Computed values

Task: estimate the DFT (r2SCAN) result for tetragonal KCuMoS4 in P4/n, No. 85.
Answer: density 2.98 g/cm³, energy above competing phases 8 meV/atom and cohesive energy 4.01 eV/atom

Task: estimate the optB86b-vdW result for α-BiB3O6 in C2.
Answer: density 5.05 g/cm³ and energy above competing phases 40 meV/atom
Measurements on it find a density of 4.896 g/cm³.

Q: What does DFT (r2SCAN) give for monoclinic monobasic lead sulfate in C2/m, No. 12?
A: The density is 6.95 g/cm³, the energy above competing phases is -13 meV/atom and the cohesive energy is 4.37 eV/atom.
As measured, Pb2O(SO4) (C2/m) has a density of 7.02 g/cm³ (monoclinic, calculated from X-ray cell).

Task: estimate the r2SCAN+rVV10 result for tetragonal ZrNb6C in I4/mmm, No. 139.
Answer: density 8.07 g/cm³, energy above competing phases 47 meV/atom, cohesive energy 7.01 eV/atom and states at Fermi level 1.01 per eV per atom

Q: What does DFT (r2SCAN) give for tetragonal CsLi4Au in I4/mcm, No. 140?
A: The density is 3.20 g/cm³ and the cohesive energy is 1.91 eV/atom.

Q: What does vdW-DF-cx give for orthorhombic Ag2BaSnS4 in I222, No. 23?
A: The density is 5.11 g/cm³ and the energy above competing phases is -17 meV/atom.
Experiment gives Ag2BaSnS4 (I222) a density of 4.99 g/cm³ (orthorhombic, single crystal, X-ray density).

Q: What does DFT (r2SCAN) give for rhombohedral CaPdF6 in R-3, No. 148?
A: The density is 3.80 g/cm³, the energy above competing phases is -84 meV/atom and the cohesive energy is 3.96 eV/atom.
In experiments on CaPdF6 (R-3), the density is 3.8 g/cm³ (LiSbF6 type, direct density measurement).

Q: What does r2SCAN+rVV10 give for Mn(OH)Cl in P63mc?
A: The density is 3.37 g/cm³ and the cohesive energy is 4.05 eV/atom.